Crystal; Case; Theory; Remark; O K-edge σ_abs at peak 1 of 2 [Mb]; Peak absorption cross section at the oxygen K edge (2nd peak out of 2) [Mb]
InGaZnO4 in a low-density amorphous state at 5.24 g/cm³; O atom (neighbours Ga at 1.81 Å (which has 4 O), Ga at 1.87 Å (4 O), In at 2.23 Å (6 O)), defect-free, quenched sample 3, 1 eV broadening, energy scale calibrated to ZnO's measured peak; r²SCAN with a full core hole; "not checked against measurements; a learned potential made the glass"; 1.14; 0.39